DFT results

Crystal	Theory	Remark	ρ (insulator) [g/cm^3]	Insulator ε∞
a-In₀.₆Pr₀.₄O₁.₅/4H-SiC interface	DFT (r2SCAN)	a learned potential made the glass	6.510	4.214
a-Sn₀.₇Al₀.₃O₁.₈₅/Si interface	DFT (r2SCAN)	a learned potential made the glass; this method failed its lab check	5.359	3.628
a-Si₀.₇Al₀.₃O₁.₅₉N₀.₁₈/ML MoS₂ interface	DFT (r2SCAN)	a learned potential made the glass; this method failed its lab check	2.367	2.336
a-Mg₀.₉Hf₀.₁O₀.₈N₀.₂/4H-SiC interface	DFT (r2SCAN)	a learned potential made the glass	3.816	3.491
a-Ga₀.₉Hf₀.₁O₁.₅₅/InP interface	DFT (r2SCAN)	a learned potential made the glass; this method failed its lab check	5.548	3.504
a-Ta₀.₉Al₀.₁O₂.₄/ML WSe₂ interface	DFT (r2SCAN)	a learned potential made the glass; this method failed its lab check	6.533	3.785
a-SiO₂/InP interface	DFT (r2SCAN)	a learned potential made the glass; this method failed its lab check	2.308	2.179
a-Mg₀.₈Si₀.₂O₁.₂/ML MoSe₂ interface	DFT (r2SCAN)	a learned potential made the glass; this method failed its lab check	2.799	2.654